Computed values

Cu2 Rb2 Se4 Th1 (#12) by r2SCAN+rVV10 → hole mass (along b) 0.39 m_e, hole mass (along a) 2.8 m_e
triplite lithium copper fluorosulfate by r²SCAN → hole mass (along b) 23 m_e
Np1 S6 Sr2 Zr1 (#14) by r2SCAN+rVV10 → hole mass (at 21° from the normal to the bc plane) 1.9 m_e, hole mass (along b) 2.2 m_e
ordered Ge$_{0.5}$Si$_{0.5}$F$_3$ (#69) by r2SCAN+rVV10 → hole mass (along a) 0.56 m_e, hole mass (along b) 25 m_e
orthorhombic antimony triselenide (#62) by r2SCAN+rVV10 → hole mass (along b) 0.43 m_e, hole mass (along a) 0.96 m_e, hole mass (along c) 1.5 m_e
Ga1 O6 Pd1 Rh1 (#102) by r²SCAN → hole mass (in the ab plane) 3.5 m_e, hole mass (along c) 7.1 m_e
Ba2NpSe4 (Pbam) by r2SCAN+rVV10 → hole mass (along c) 1.5 m_e, hole mass (along a) 1.9 m_e, hole mass (along b) 3.2 m_e
Br8 In2 Np1 Sr1 (#10) by r2SCAN+rVV10 → hole mass (at 19° from c) 2.3 m_e, hole mass (at 19° from the normal to the bc plane) 5.3 m_e, hole mass (along b) 7.0 m_e